{"formula": "Hf-Ti-Mo compound HfTi2Mo2", "sg": "No. 166", "xc": "DFT (PBE)", "bulk modulus [GPa]": 149}
{"formula": "KTlTe2 (potassium thallium telluride)", "sg": "No. 82", "xc": "r2SCAN+rVV10", "net magnetic moment [μB per atom]": 0.00}
{"formula": "K3ReH6 (potassium rhenium hydride)", "sg": "No. 225", "xc": "r2SCAN+rVV10", "volume [Å³ per atom]": 15.2}
{"formula": "Au2ReCl6 (gold rhenium chloride)", "sg": "No. 13", "xc": "r2SCAN+rVV10", "computed band gap [eV]": 0.54}